{"compound": "freestanding (100)-oriented monoclinic ZrO2 (P21/c) thin film with a thickness of 8 cation layers", "system": "bare surfaces", "method": "r2SCAN+rVV10", "remark": "the same calculation in HSE06 missed its lab check; the k-mesh can miss a band edge", "depth of the bulk valence band maximum below the average of the two surface vacuum levels [eV]": 7.76}